O-site N (N_O) in MoO₃ in P6₃/m (Wyck. 6h, x/a = 0.5, y/b = 0.42, z/c = 0.25) was studied in r2SCAN with HSE06 band edges (remark: further charges may be stable), where its PL band width W(300 K) for hole capture by the -1 state equals 0.57 eV.
Within r2SCAN with HSE06 band edges, Si-site P (P_Si) in Ca₃Al₃NbSi₂O₁₄ in P321 (at the chemical potential limit most favorable to the defect) is found to have a defect formation energy at mid-gap of -0.66 eV.
Ho₂NiSn₆(110) surface in Cmmm (Sn termination above Ni and, on the other side, Sn termination above Ho) was studied in r²SCAN, where its γ_avg equals 0.88 J/m² and its isotropic part of the mean tensile surface stress equals 1.3 N/m.
Within r2SCAN with HSE06 band edges, an O vacancy defect (Vac_O) in baghdadite (Ca₃ZrSi₂O₉) (site multiplicity 4, Wyckoff letter e, coordinates 0.34 0.61 0.02) is found to have a zero-phonon line (ZPL) for hole capture at q = +1 of 3.84 eV, a d_FC (hole capture, initial charge state +1) of 1.33 eV, a mean phonon energy ħω for hole capture at q = +1 of 56 meV, a Huang–Rhys factor S (lower bound, hole capture, q = +1) of 23.9, a classical hole capture barrier from the configuration coordinate diagram (initial charge +1) of 1.19 eV and a peak emission energy E_em for hole capture at charge +1 (if radiative) of 2.51 eV.
Within HSE, F on O's site next to a vacancy of O in rutile SnO2 in P42/mnm is found to have a pairing energy for F_O• + Vac_O•• ⇌ (F_O–Vac_O)••• (energy released on pairing) of -0.55 eV and a pairing energy for F_O• + Vac_O× ⇌ (F_O–Vac_O)• (energy released on pairing) of 0.36 eV.
Within r2SCAN+U, CoTiO₃(101̄1) surface in R3̄ (O termination above Co) is found to have a site-projected magnetic moment of the outermost Co atoms of 2.45 Bohr magnetons.
F on Te's site in monoclinic GaTe in C2/m (site 4i at 0.04 0 0.33, in the growth that favours it most) was studied in r2SCAN+rVV10 with HSE06 band edges, where its defect formation energy at mid-gap equals 1.54 eV.
Y₁₁In₆Ge₄(110) surface in I4/mmm (Y₂In (out of Y₄In) termination above Y₅Ge₂) was studied in r²SCAN, where its WF equals 3.30 eV.
Within r2SCAN with HSE06 band edges, a Si vacancy defect (Vac_Si) in Mg₂Si₂As₃P in C2 (remark: further charges may be stable) is found to have a no. of unpaired e⁻ (charge +2) of 0.00, a no. of unpaired e⁻ (charge +1) of 1, a no. of unpaired e⁻ (charge 0) of 0.00, a no. of unpaired e⁻ (charge -2) of 0.00 and a no. of unpaired e⁻ (charge -3) of 1.
Within HSE, the (010) surface of La2Mo3O12 in C2/c (ending in 4 O over 2 O, from the bulk band edges) is found to have an electron affinity χ of 3.36 eV.
monoclinic RuP₄(010) surface (P termination above P and Ru) was studied in r²SCAN, where its onset of empty surface states below the bulk CB edge equals 0.41 eV and its azimuthally averaged tensile surface stress equals 1.3 N/m.
The (0001) surface of BaZr4(PO4)6 in R-3 (ending in Zr over 3 O, from the bulk band edges) was studied in HSE, where its electron affinity χ equals 3.04 eV.
The (10-1) surface of TaSb2 in C2/m (ending in Sb over Sb and Ta) was studied in r²SCAN, where its Δz of surface Sb (positive away from the slab center) equals -0.07 Å.
MgCdGe₂P₄(101) surface in I4̄ (a half layer of P termination above Mg, from the bulk band edges) was studied in r²SCAN, where its ionisation energy equals 4.92 eV.
A H interstitial (Hᵢ) in CuBO₂ in I4̄2d was studied in HSE, where its (+1/0) donor level above the valence band equals 1.66 eV, its (+1/0) donor level below the conduction band equals 1.24 eV, its (0/−1) acceptor level above the valence band equals 1.96 eV and its (0/−1) acceptor level below the conduction band equals 0.94 eV.
Within r2SCAN with HSE06 band edges, O-site N (N_O) in CaPdP₂O₇ in Imma (at (0, 0.25, 0.66), Wyckoff 4e, for the growth condition that minimizes the defect's E_f) (remark: further charges may be stable) is found to have an E_form at the VBM (q = -1) of 4.54 eV.